Simulation summary

Task: estimate the transition-state theory on HSE06-D3(BJ)//r2SCAN+rVV10 result for bis(cyclopentadienyl)dimethylhafnium adsorbed on a full inhibitor layer of (dimethylamino)trimethylsilane (bound by SiMe3(NMe2) + H* → SiC3H9* + C2H7N; 2.8 per nm²) on amorphous SiO2 with 4.1 OH per nm² (1.45 nm² cell) (remark: not checked against measurements; one patch of a glass that a learned potential made; the slab has a lower form; with estimated vibrations).
Answer: log10[k_des,mol (s⁻¹)] at 150 °C 11.4 and log10[k_des,mol (s⁻¹)] at 250 °C 12.7